First-principles data

Formula  System  Method  Remark  Result
Si3N4 (amorphous, surface NH2: 4.3 nm⁻², surface NH: 4.3 nm⁻²)  etch step (*N)2(*NH)Si(NH2) + HCl(g) → (*N)2(*NH)SiCl + NH3(g) (HCl replacing NH2), at the Si that starts bonded to N at 1.71, N at 1.71, N at 1.81 and N at 1.85 Å, whose 1.71 Å bond breaks, 1.16 nm² cell  RPBE//r2SCAN+rVV10  r2SCAN+rVV10 missed its lab check on barriers; a higher saddle may lie on the way; its edge-sharing tetrahedra may be unusually reactive; one patch of a glass that a learned potential made; one site of one small amorphous model; the saddle covers only a later part of the step; the surface is metastable, as it has a lower form  energy of the transition state with respect to the infinitely separated reactants 0.98 eV
low-density amorphous form of SiO2  reaction Si-O + H2 → Si-H + H-O of one molecule with one Si-O bond, at one 1.64 Å bond picked for a low product, with the attacked Si bonded to 4 O, and the leaving O to 2 Si at an angle of 134° to the bond  PBE0-D3(BJ) on r2SCAN+rVV10 geometries  barely checked against measurements; the glass is a bond-switching model; probably about 0.2 eV too low, to judge by coupled cluster on molecules  energy of the activated complex relative to the free gas and the bare glass 2.23 eV; E_a (from the molecule's lowest state next to the bond) 2.36 eV